First-principles data

Al2Ga2SiO8 (space group C2/m) / SevenNet-0 (machine-learned potential) / bulk modulus B 171 GPa
SnMgLi₂ (space group P6₃/mmc), constrained to the Li₂MgPb lattice / DFT-PBEsol / bulk modulus B 28 GPa
MoCrO6 (space group Pm) / PBE+D3(BJ) / bulk modulus B 22 GPa
Al₃P₂As (space group P3m1) / DFT-r2SCAN / bulk modulus B 85 GPa
AuLiO (space group I4/mmm) / DFT-PBE / bulk modulus B 68 GPa
Ga₂SrLi₂ (space group I4/mmm) / DFT-PBE / bulk modulus B 30 GPa
TiMoN2 (space group P-3m1) / revPBE / bulk modulus B 300 GPa
ordered CdS₀.₅Te₀.₅ (space group R3m) / PET-OMAD-S (machine-learned potential) / bulk modulus B 47 GPa